{"compound": "H-terminated GaN(0001) apart from the reaction site", "system": "reaction C2H5* + H* → C2H6(g) (recombinative desorption) at two neighbouring top atoms (Ga-C2H5 and Ga-H), θ_H = 0.75 ML, cell area 1.05 nm²", "method": "transition-state theory on HSE06-D3(BJ)//r2SCAN+rVV10", "remark": "r2SCAN+rVV10 missed its lab check on barriers", "log10 of the rate constant of crossing the barrier in s⁻¹ (700 °C)": 0.5, "log10 of the rate constant of crossing the barrier in s⁻¹ (900 °C)": 2.7, "log10 of the rate constant of crossing the barrier in s⁻¹ (1100 °C)": 4.3}
{"compound": "Ni2Lu Laves phase", "space_group": "Fd-3m", "system": "cell and coordinates from the r²SCAN meta-GGA", "method": "PBEsol + Boltzmann transport with a constant mean free path", "remark": "not checked against measurements", "transverse orbital magnetoresistance Δρ/ρ (averaged over three axes, with field times mean free path at 100 T nm) [%]": 1.9, "transverse orbital magnetoresistance Δρ/ρ (averaged over three axes, with field times mean free path at 1000 T nm) [%]": 57, "longitudinal orbital magnetoresistance Δρ/ρ (averaged over three axes, with field times mean free path at 100 T nm) [%]": 1.0, "longitudinal orbital magnetoresistance Δρ/ρ (averaged over three axes, with field times mean free path at 1000 T nm) [%]": 21}
{"compound": "amorphous InGaZnO4", "system": "O atom (neighbours Zn at 1.94 Å (which has 5 O), Zn at 2.06 Å (4 O), In at 2.08 Å (5 O), In at 2.17 Å (5 O)), melt-quench model no. 1, without defects", "method": "HSE06 ΔSCF on r2SCAN geometries", "remark": "not checked against measurements; a learned potential made the glass", "core-level O 1s binding-energy shift (relative to its element's mean in the defect-free film) [eV]": -0.02}
{"compound": "EtI adsorbed on α-cristobalite SiO2(101) with 2.4 OSiMe3 and 2.4 OH per nm²", "system": "non-dissociative adsorption, θ = 0.61 nm⁻²", "method": "r2SCAN+rVV10", "remark": "one of several forms of this termination", "deformation energy of the surface [eV]": 0.01, "deformation energy of the adsorbate [eV]": 0.00, "interaction energy of the deformed adsorbate and surface [eV]": -0.45, "nonlocal dispersion term of the adsorption energy [eV]": -0.30}
{"compound": "decomposition of the OH adsorbate to H and O adatoms on aluminum-terminated RuAl(100)", "method": "RPBE//rev-vdW-DF2", "activation barrier from the adsorbed reactant [eV]": 1.03}
{"compound": "w-AlN", "system": "titanium interstitial defect (Ti_i)", "method": "r2SCAN with HSE06 band edges", "remark": "a lower state may be missing; an unsure finite-size correction", "zero phonon line (electron capture at charge +3) [eV]": 3.27, "relaxation energy (electron capture at charge +3) [eV]": 0.75, "mean phonon energy (electron capture at charge +3) [meV]": 89, "lower bound on the Huang Rhys factor (electron capture at charge +3)": 8.4, "classical barrier to nonradiative capture (electron capture at charge +3) [eV]": 2.13, "emission width at 300 K (electron capture at charge +3) [eV]": 0.63}
{"compound": "gaseous Sc(NH2)2", "system": "name: diamidoscandium", "method": "ωB97X-D3(BJ)", "zero-point energy [eV]": 1.300, "lowest harmonic wavenumber [cm-1]": 118, "highest harmonic wavenumber [cm-1]": 3631}
{"compound": "the gas-phase dissociative ionization e⁻ + SiFBr2I → SiFBrI + Br⁺ + 2 e⁻", "method": "r2SCAN-D4//ωB97X-D3(BJ)", "remark": "not checked against measurements", "thermochemical threshold energy at 0 K [eV]": 15.58}
{"compound": "lone hafnium atom on a free-standing one-layer 1T-HfS2 membrane with one missing S atom in the top face", "method": "HSE06+rVV10 on r2SCAN+rVV10 geometries", "remark": "the same calculation in r2SCAN+rVV10 missed its lab check", "energy relative to the free atom (at the transition state for passing through) [eV]": -2.67, "energy relative to an adatom on the pristine sheet (at the transition state for passing through) [eV]": 2.00}
{"compound": "amorphous Al2O3 with 7.2 OH groups/nm²", "system": "O atom (bonded to H and S; donating an H bond to O) of intact adsorbed MeSO3H, coverage = 0.90/nm2", "method": "r2SCAN+rVV10", "remark": "one small patch, and a learned potential made the glass; the surface is metastable, as it has a lower form; at best metastable, as a reacted form is lower", "bond length O-H [Å]": 1.08, "bond length O-S [Å]": 1.53, "hydrogen-bond length from H to its acceptor (donated to O) [Å]": 1.37, "height above the adsorbate-free surface's top heavy atom [Å]": 0.9}
{"compound": "gas-phase reaction MnF → Mn + F", "method": "a collision-limit estimate on ωB97M-V//PBE0-D3(BJ)", "remark": "not checked against measurements", "log10 of an upper bound on the high-pressure rate constant in s⁻¹ (200 °C)": -32.7, "log10 of an upper bound on the high-pressure rate constant in s⁻¹ (300 °C)": -24.4, "log10 of an upper bound on the high-pressure rate constant in s⁻¹ (400 °C)": -18.6}
{"compound": "gaseous Y(iPr-fmd)2", "system": "name: bis(N,N'-diisopropylformamidinato)yttrium", "method": "ωB97M-V without VV10//ωB97X-D3(BJ)", "dipole moment [D]": 2.31}
{"compound": "monoclinic ZrO2", "system": "silicon substituting for zirconium (SiZr), charge +1, spin 1/2, about C1 symmetry, nucleus: O with 2 Zr at 2.08 to 2.12 Å and 1 O at 2.38 Å, with the most spin", "method": "HSE06", "principal ¹⁷O hyperfine value (smallest in size) [MHz]": 76.0, "principal ¹⁷O hyperfine value (middle in size) [MHz]": 78.3, "principal ¹⁷O hyperfine value (largest in size) [MHz]": -288, "core-polarization part of the isotropic ¹⁷O hyperfine coupling [MHz]": 105}
{"compound": "clean W(110) surface", "system": "MoCl5 adsorbed on a full inhibitor layer of p-toluidine (bound by toluidine → C7H8N* + ½ H2; 2.0 per nm²), less one molecule per cell,, 1.48 nm² surface unit cell", "method": "optB88-vdW//r2SCAN+rVV10", "remark": "not checked against measurements", "molecular adsorption energy (negative if bound) [eV]": -7.03}
{"compound": "gas-phase reaction InMe2(NMe2) → InMe(NMe2) + Me", "method": "ωB97M-V//PBE0-D3(BJ)", "remark": "not checked against measurements", "bond dissociation enthalpy at 298 K [kJ/mol]": 273.9, "Gibbs energy of reaction at 298 K and 1 bar [kJ/mol]": 227, "Gibbs energy of reaction at 500 K and 1 bar [kJ/mol]": 193, "Gibbs energy of reaction at 700 K and 1 bar [kJ/mol]": 160}
{"compound": "Ru monomer at an A step (square microfacet) on Ru(0001), with Mg at every third edge site", "method": "transition-state theory on r2SCAN+rVV10 with PBEsol's prefactor", "remark": "this method missed its lab check on barriers; the adatom is metastable, as it's lower once it enters or rearranges the surface; the program warned about an electronic state; the slab's magnetism may be an artefact; the added element's arrangement is assumed", "rate per path of hopping on the terrace (25 °C) [s⁻¹]": 16, "rate per path of hopping on the terrace (100 °C) [s⁻¹]": 3000, "rate per path of hopping on the terrace (250 °C) [s⁻¹]": 1.2e+06, "rate per path of hopping on the terrace (400 °C) [s⁻¹]": 3.2e+07}
{"compound": "second transition state in the aqueous oxidation of the Si-H bond of Si(SiH3)3-H (a cluster model of silicon) by ClO⁻", "system": "3 further explicit waters, etchant at 1 mol/L, multistep oxidation; at this point: H-O forms, Si-H breaks and O-Cl breaks", "method": "ωB97M-V/SMD//B3LYP-D4", "Si-H Wiberg bond order (bond to the leaving group)": 0.63, "intrinsic atomic orbital charge on the central Si [e]": 0.36, "intrinsic atomic orbital charge on the leaving H [e]": -0.09}
{"compound": "bare Ru(0001) vs. methylated a-SiO2 as a SiOCH model (2.8 nm⁻² Si-CH3, 1.4 nm⁻² OH)", "system": "initial uptake of bis(ethylcyclopentadienyl)ruthenium after the inhibitor butylamine (100 Pa; a layer with a one-molecule gap in each cell wherever it stays), p_precursor = 10 Pa", "method": "transition-state theory on r2SCAN+rVV10 (no better than guessing on published processes)", "remark": "this method missed its lab check on sticking probabilities; first steps on ideal surfaces, not a film's selectivity; one patch of a glass that a learned potential made; the limits are for a further step that takes 1 s or no time; the slab may have a lower form; this approach missed its lab check on selectivity; uptake on Ru(0001) may be too high; uptake on SiOCH may be too high", "lower limit of log10 of the uptake rate on Ru(0001) over that on SiOCH (150 °C)": 18.8, "upper limit of log10 of the uptake rate on Ru(0001) over that on SiOCH (150 °C)": 22.8}
{"compound": "In-Ga-Zn oxide (amorphous, 3:1:1 metal atomic ratio)", "system": "In atom (with a share of the trapped electrons; neighbours O at 2.12, 2.16, 2.33 and 2.39 Å; nearest metal Ga at 2.64 Å; 2.3 Å from the defect) at an O vacancy holding one H (charge -1; as H on metal; the missing O was bonded to 2 In and 2 Zn; nearest metals Zn at 2.0 Å, In at 2.3 Å, In at 2.4 Å, Ga at 2.5 Å and Zn at 2.6 Å)", "method": "r2SCAN ΔSCF", "remark": "not checked against measurements; a learned potential made the glass; it may ionize in a larger cell; metals trap two of the electrons, and in HSE06 such forms are almost never as stable as charge +1; without the cell's charged background, about 0.2 eV higher per unit of positive charge", "core-level In 3d binding-energy shift (relative to its element's mean in the defect-free film) [eV]": -0.11}
{"compound": "gas-phase electron-impact dissociative ionization e + HSO2 → SO2⁺ + H + 2e", "method": "ωB97M-V//ωB97X-D3(BJ)", "remark": "not checked against measurements", "thermochemical threshold energy at 0 K [eV]": 13.09}
{"compound": "Ni2LaSi", "space_group": "R-3m", "system": "cell and coordinates from the r²SCAN meta-GGA", "method": "HSE06 + Boltzmann transport with a constant mean free path", "remark": "the same calculation in r2SCAN missed its lab check; so anisotropic that a polycrystal's value can lie far from the mean", "apparent carrier density from the size of the mean Hall coefficient at 295 K [×10²² cm⁻³]": 2.66, "Hall mobility at 295 K per nm of mean free path [cm²/(V s)]": 1.99}
{"compound": "β-Si3N4(0001), surface coverage 6.0 NH2 nm⁻² and 6.0 NH nm⁻²", "system": "reaction N-H* + SiH2Cl2 → N-SiH2Cl* + HCl (first ligand exchange), surface cell area 1.50 nm²", "method": "transition-state theory on HSE06-D3(BJ)//r2SCAN+rVV10", "remark": "r2SCAN+rVV10 missed its lab check on barriers; the products lie above the transition state; the saddle may be that of another motion", "log10 of the rate of crossing the barrier in s⁻¹ (from the gas at 1 Torr, per free site, 100 °C)": 4.1, "log10 of the rate of crossing the barrier in s⁻¹ (from the gas at 1 Torr, per free site, 200 °C)": 3.2, "log10 of the rate of crossing the barrier in s⁻¹ (from the gas at 1 Torr, per free site, 300 °C)": 2.7, "log10 of the rate of crossing the barrier in s⁻¹ (from the gas at 1 Torr, per free site, 400 °C)": 2.3, "log10 of the rate constant of crossing the barrier in s⁻¹ (from the adsorbed state, 100 °C)": 8.1, "log10 of the rate constant of crossing the barrier in s⁻¹ (from the adsorbed state, 200 °C)": 9.0}
{"compound": "(11-20)-oriented 180° domain wall in Ga0.625Sc0.375N with the wurtzite structure", "system": "armchair IDB, one random alloy configuration, 240 sites", "method": "r2SCAN on r2SCAN+rVV10 geometries", "remark": "not checked against measurements", "wall energy [mJ/m²]": 233, "mean barrier for the wall to move one step, held flat [mJ/m²]": 155}
{"compound": "gaseous SeCl2", "system": "name: selenium dichloride", "method": "ωB97X-D3(BJ)", "Hirshfeld charge on the Se atom [e]": 0.16, "Hirshfeld charge on each Cl atom [e]": -0.08}
{"compound": "Co(CH3C(CH2)CH3)Cl adsorbed on Al/Co-terminated CoAl(110)", "method": "optB88-vdW//rev-vdW-DF2", "remark": "the same calculation in rev-vdW-DF2 missed its lab check", "formation energy (against Co(s), CH4(g), HCl(g) and H2(g)) [eV]": 1.69}
{"compound": "distorted cubic TaN(100) without adsorbates", "system": "B atom (in B2H6; bonded to 4 H, and to Ta of the surface) of reacted B2H6 (rearranged), coverage = 0.65/nm2", "method": "r2SCAN on r2SCAN+rVV10 geometries", "remark": "the thin slab distorts; the surface is metastable, as it has a lower form; other products may be lower", "Bader charge of B (ground state) [e]": 1.77, "Bader charge of B (with the core hole, counting its charge) [e]": -0.06, "adsorbate's gain of Bader electrons with the core hole (which overstates the charge transfer)": 0.50}
{"compound": "gas-phase dissociative ionization e⁻ + WO2(NEtMe)2 → WO2(NEtMe) + NEtMe⁺ (rearranged) + 2 e⁻", "method": "ωB97M-V//ωB97X-D3(BJ)", "remark": "not checked against measurements", "thermochemical threshold energy at 0 K [eV]": 8.98}
{"compound": "TlAuSb", "space_group": "Pna21", "system": "r2SCAN cell and atomic positions, with b > a > c", "method": "LAK + Boltzmann transport with a constant mean free path", "remark": "not checked against measurements; without dispersion, so weakly bound layers or chains may lie too far apart", "transverse orbital magnetoresistance Δρ/ρ (averaged over three axes, with field times mean free path at 100 T nm) [%]": 4.3, "transverse orbital magnetoresistance Δρ/ρ (averaged over three axes, with field times mean free path at 1000 T nm) [%]": 140, "longitudinal orbital magnetoresistance Δρ/ρ (averaged over three axes, with field times mean free path at 100 T nm) [%]": 1.4, "longitudinal orbital magnetoresistance Δρ/ρ (averaged over three axes, with field times mean free path at 1000 T nm) [%]": 15}
{"compound": "In-Ga-Zn oxide (amorphous, 2:1:2 metal atomic ratio)", "system": "Zn atom (bonded to 5 O; 3.98 Å from the defect) at an O vacancy (charge 0; the missing O was bonded to 2 In, 1 Ga and 1 Zn; nearest metals Zn at 1.5 Å, In at 1.9 Å, Ga at 2.5 Å, In at 2.6 Å and Zn at 3.1 Å)", "method": "r²SCAN", "remark": "such values missed their lab check; a learned potential made the glass", "quadrupole coupling C_Q of ⁶⁷Zn [MHz]": 14.4, "field-gradient asymmetry η": 0.18}
{"compound": "gas-phase dissociative ionization e⁻ + ZrCl2(NMe2) → ZrCl(NMe2)⁺ + Cl + 2 e⁻", "method": "B2GP-PLYP-D3(BJ)//ωB97X-D3(BJ)", "remark": "not checked against measurements", "thermochemical threshold energy at 0 K [eV]": 11.61}
{"compound": "a-In-Zn-O (cation ratio In:Zn = 2:1)", "system": "In atom (bonded to 5 O; 2.60 Å from the defect) at interstitial H (charge -1; as a hydroxyl; nearest metals Zn at 2.5 Å, Zn at 2.6 Å, In at 2.6 Å, In at 2.6 Å and In at 2.8 Å)", "method": "r²SCAN", "remark": "such values missed their lab check, which had only other elements; a learned potential made the glass; it may ionize in a larger cell; metals trap two of the electrons, and in HSE06 such forms are almost never as stable as charge +1; includes a lasting rearrangement of the glass", "quadrupole coupling C_Q of ¹¹⁵In [MHz]": 108, "field-gradient asymmetry η": 0.82}
{"compound": "gas-phase ligand exchange between HfF4 and AlH(CH3)2 to form HfHF3 and Al(CH3)2F", "method": "PW6B95-D3(BJ)//ωB97X-D3(BJ)", "remark": "not checked against measurements", "reaction enthalpy at 298 K [kJ/mol]": 17.9}